Within r²SCAN+U, VS3O9 in Cc is found to have an average on-site force constant of V of 236 N/m, an average on-site force constant of S of 1011 N/m and an average on-site force constant of O of 367 N/m.
Within r²SCAN+rVV10, Ba3SbBO3 in P6_3/mmc is found to have an average on-site force constant of Ba of 80 N/m, an average on-site force constant of Sb of 62 N/m, an average on-site force constant of B of 568 N/m and an average on-site force constant of O of 259 N/m.
Fe3TeO8 in P2 was studied in r²SCAN+U, where its average on-site force constant of Fe equals 251 N/m, its average on-site force constant of Te equals 634 N/m and its average on-site force constant of O equals 214 N/m.
Ag2SrBaTe2F2 in P4mm was studied in r2SCAN meta-GGA, where its average on-site force constant of Ag equals 32 N/m, its average on-site force constant of Ba equals 89 N/m, its average on-site force constant of Sr equals 69 N/m, its average on-site force constant of Te equals 82 N/m and its average on-site force constant of F equals 54 N/m.
MnO2 in I4/m was studied in r²SCAN+U, where its average on-site force constant of Mn equals 457 N/m and its average on-site force constant of O equals 261 N/m.